First-principles data

We ran HISS on V_O with 2 N substituting for 2 adjacent O, near the amorphous Al<sub>2</sub>O<sub>3</sub>/amorphous InGa<sub>3</sub>Zn<sub>2</sub>O<sub>8</sub> interface (distance from interface 1 into the amorphous Al<sub>2</sub>O<sub>3</sub>: 0.7 Å) (remark: one site in one model; shallow levels aren't counted; includes a wider rearrangement of the stack) and found that its stable charge with the Fermi level at the VBM of amorphous InGa3Zn2O8 is 4 e and its stable charge with the Fermi level at the CBM of amorphous InGa3Zn2O8 is 0.00 e.

When V_O+NH near the interface of amorphous HfO<sub>2</sub> on amorphous InGa<sub>3</sub>Zn<sub>2</sub>O<sub>8</sub> (distance from interface 1 into the amorphous HfO<sub>2</sub>: 0.2 Å) is calculated with TASK (remark: one site in one model; shallow levels aren't counted; the passivant doesn't stay bonded at the defect; includes a wider rearrangement of the stack), the stable charge with the Fermi level at the VBM of amorphous InGa3Zn2O8 is 4 e and the stable charge with the Fermi level at the CBM of amorphous InGa3Zn2O8 is 0.00 e.